Computed values

Sn3PtSe4S4 in C2/m | PET-OMat-S (machine-learned potential) | polycrystalline transverse sound velocity 2.067 km s⁻¹ | Debye temperature from elastic constants 232.0 K
Cu$_6$SbAsSe$_8$ in Amm2, #38 | MACE-MPA-0 (machine-learned potential) | polycrystalline transverse sound velocity 1.678 km s⁻¹ | Debye temperature from elastic constants 198.2 K
HfZrTiSiO$_8$ in Imm2, #44 | GGA-PBEsol | polycrystalline transverse sound velocity 4.124 km s⁻¹ | Debye temperature from elastic constants 620.8 K
Co$_4$HfZrSi$_4$ in Cmmm, #65 | SevenNet-0 (machine-learned potential) | polycrystalline transverse sound velocity 2.702 km s⁻¹ | Debye temperature from elastic constants 380.3 K